First-principles data

formula & case & method & remark & result \\
\hline
normal Si–N bond close to the interface of nitrided SiO$_{2}$ on Si(001) & 1.5 Å into the amorphous SiO2 from interface 1, total charge 0, reaction: Si-N + HCl → Si-Cl + H-N & RPBE & one path at one site in one model; may include a change elsewhere in the stack; not checked against measurements & energy of the initial state relative to the neutral site alone and HCl in the gas 1.69 eV; energy of the transition state relative to the neutral site alone and HCl in the gas 4.45 eV; energy of the final state relative to the neutral site alone and HCl in the gas 2.37 eV \\
regular Al–O bond, near-interface, Al$_{2}$O$_{3}$ on In$_{0.5}$Ga$_{0.5}$As(001) with As termination & 1.0 Å into the amorphous Al2O3 from interface 1, the upper As-terminated (001) face of In0.5Ga0.5As against Al2O3, total charge 0, reaction: Al-O + HCl → Al-Cl + H-O & hybrid DFT (HSE06) & one path at one site in one model; the bonds that change differ from those named; an end point may not be fully relaxed; the path dips below its start; not checked against measurements & energy of the initial state relative to the neutral site alone and HCl in the gas 0.77 eV \\